PBEsol ΔSCF on r2SCAN+rVV10 geometries predicts that a surface Ti atom (bonded to 9 Ti, and to 2 Cl and Mo of the adsorbate; level with the adsorbate-free surface's top heavy atom; one of 2 alike) beside the adsorbed product of the step MoCl5 → MoCl4* + Cl* on clean Ti(0001) surface (coverage = 0.84/nm2) (remark: its lab check passed, but had no case like this; the product may have lower forms) has a Ti 2p3/2 BE (vs. EF, one-point calibration to experiment) of 453.67 eV and an EB(Ti 2p3/2) − EB(substrate Ti 2p3/2) of -0.06 eV.
PBEsol ΔSCF on r2SCAN+rVV10 geometries predicts that a Ti atom (in C6H18N3Ti; bonded to 3 N, and to Si of the surface) of the adsorbed product of the step Si-H* + Ti(NMe2)4 → Si-Ti(NMe2)3* + HNMe2 on Si0.5Ge0.5(100)-(2×1), with one H on each dimer atom (coverage 0.82 per nm²) (remark: its lab check passed, but had no case like this; one random arrangement of the alloy; its calibration, in a metal, may not carry over; the product may have lower forms; less sure for a transition metal in a compound) has a binding energy Eb of the titanium 2p3/2 level with respect to the vacuum level of the surface without adsorbates (calibrated to one measured line) of 459.96 eV.
LAK ΔSCF on r2SCAN geometries predicts that a Ti atom (bonded to 1 O at 1.83 Å, 4 N at 1.95 to 2.23 Å and 1 F at 2.36 Å; bonded to the added F; in the electrode's outer plane) at F on N's site (in the electrode's outer plane) in a stack of TiN(001)/monoclinic ZrO2(010)/TiN(001) capacitor with excess oxygen (5.5 atoms/nm²) (remark: atoms' shifts narrowly missed their lab check; one small model of the interface) has a Fermi-level-referenced Ti 2p3/2 binding energy (calibrated with one measured line) of 455.63 eV and a Ti 2p BE shift vs. the mean BE inside the defect-free electrode of 0.71 eV.
r2SCAN ΔSCF on r2SCAN+rVV10 geometries predicts that a surface Ti atom (bonded to 5 O, and to F of the adsorbate; 0.8 Å below the adsorbate-free surface's top heavy atom) beside intact adsorbed hexafluoroacetylacetone (enol) on clean (101)-oriented anatase-type TiO2 surface (coverage = 0.86/nm2) (remark: its lab check passed, but had no case like this; its calibration, in a metal, may not carry over; at best metastable, as a reacted form is lower; less sure, as electrons probably drifted into a level that the hole pulls down; less sure for a transition metal in a compound) has a binding energy Eb of the titanium 2p3/2 level with respect to the vacuum level of the surface without adsorbates (calibrated to one measured line) of 463.19 eV.